{"formula": "AgCoSn8", "sg": "#21", "xc": "DFT-PBE", "remark": "without LO-TO splitting", "highest optical phonon frequency at Γ [cm^-1]": 184}